Simulation summary

crystal & space group & system & functional & remark & result \\
\hline
rutile TiO$_{2}$–ZrO$_{2}$ with (110) superlattice ordering & - & stress-free stack of alternating 2- and 2-cation-plane slabs, P$\bar{1}$, ideal rutile coordinates with b ≥ a, evaluated for one domain at 0 K and constant strain & LDA & the same calculation in r2SCAN+rVV10 missed its lab check; undoped rutile TiO2 comes out much too soft & lowest principal value of the static dielectric constant κ 26.8; intermediate principal static dielectric constant 51.6; highest principal value of the static permittivity tensor 82.0 \\
gaseous Ru(C2H4)(CO) & - & name: carbonyl(ethylene)ruthenium & B2GP-PLYP-D3(BJ)//ωB97X-D3(BJ) & a ground state's spin is unsure & singlet–triplet splitting ΔE$_{ST}$ (triplet minus singlet, no ZPE) 0.39 eV \\
IGZO & P2/m & v$_{In}$ defect, Ga and Zn ordered in rows, charge -1, spin 1, on the In site with 6 O at a mean 2.19 Å, about C2h symmetry, nucleus: Ga with 5 O at 1.86 to 2.21 Å, 3.97 Å from the atom with the most spin, mean of 4 alike & r²SCAN on HSE06 geometries & this charge is never the stable one; the isotropic part lacks core polarization; in a test radical the isotropic part was over 25% off the all-electron value & isotropic hf interaction constant a of ⁶⁹Ga -4.34 MHz; anisotropic part (A∥ − a$_{iso}$)/2 of the ⁶⁹Ga hyperfine interaction 0.18 MHz \\
fluorosilicate glass (SiOF) with 7% F (modelled as Si36F8O68) & - & reaction Si-F + HF → Si-F + HF of one molecule with one Si-F bond, at one 1.59 Å bond picked for a low product, with the attacked Si bonded to 1 F and 3 O, and the leaving F to 1 Si, before the molecule comes & r²SCAN+rVV10 & the glass is a bond-switching model & net Bader charge of the silicon atom under attack 3.27 e; Bader charge on the leaving F atom -0.85 e \\